DFT results

At the DFT (r2SCAN) level, SnGe₃ in P4̄m2, #115 shows an absorptance averaged over the solar spectrum in the opaque limit of 56 %, a visible light transmittance of a 10 nm film of 29 %, a hyperbolic bandwidth of 0.00 eV and an average interband contribution to Im(ε) in the 800–2500 nm range of 7.7.